Calculated properties

Q: What does PET-OMat-S (machine-learned potential) give for Na3AuSe2 (R-3c, No. 167) (remark: without LO-TO splitting)?
A: The maximum zone-center phonon frequency (no LO-TO splitting) is 237 1/cm.

Task: estimate the r2SCAN+D3(BJ) result for InSiTe3 (P-31m) (-0.8% uniaxial strain along [1-100]) (remark: without LO-TO splitting).
Answer: maximum zone-center phonon frequency (no LO-TO splitting) 490 1/cm

Task: estimate the DFT (PBEsol) result for BaCa2As2 (P-3m1, No. 164) (remark: without LO-TO splitting).
Answer: maximum zone-center phonon frequency (no LO-TO splitting) 205 1/cm

Task: estimate the PBEsol+SOC result for LaAuAgGe2 (I-4m2, No. 119).
Answer: average DOS within approximately ±0.2 eV of the Fermi level 0.279 states/eV per atom

Q: What does AM05 give for Bi2VSbO8 (I-4) (at 10 GPa)?
A: The cell volume per atom is 12 Å³ per atom.

Q: What does r2SCAN+D3(BJ) give for IrCuAl2 (Cmme, No. 67)?
A: The average DOS within approximately ±0.2 eV of the Fermi level is 0.070 states/eV per atom.

Q: What does r2SCAN+SOC give for palladium(II,IV) fluoride (R-3c, No. 167) (+3.6% shear strain between [1-100] and [11-20])?
A: The average DOS within approximately ±0.2 eV of the Fermi level is 0.553 states/eV per atom.

Task: estimate the DFT-LDA result for Al2InP3 (P6322) (-2.4% biaxial strain in the (10-10) plane).
Answer: average DOS within approximately ±0.4 eV of the Fermi level 0.283 states/eV per atom

Q: What does DFT-LDA give for ZrNbSiC (P63mc, No. 186)?
A: The formation energy is -0.8 eV per atom.

Q: What does hybrid DFT (HSE06) give for Nb2Zn (P4/nmm, No. 129)?
A: The bulk modulus B is 140 GPa.

Q: What does MACE-MPA-0 (machine-learned potential) give for YScIn2N4 (R-3m)?
A: The cell volume per atom is 13 Å³ per atom.

Q: What does PET-OMat-S (machine-learned potential) give for Si3GeSn2 (I-4m2, No. 119) (+1% biaxial strain in the (001) plane)?
A: The E(ε) − E(0) is 1.606 meV/atom and the average in-plane normal stress (+ tensile, − compressive) is 0.987 GPa.